Q: What does r2SCAN+rVV10 give for orthorhombic Mg2Y4Ge3Sb (Amm2) (remark: doubtful: it includes the strain energy of another functional's geometry)?
A: The MgY2Ge2–MgY2Sb2 mixing energy (P4/mbm endmembers as reference) is 36.49 meV per atom.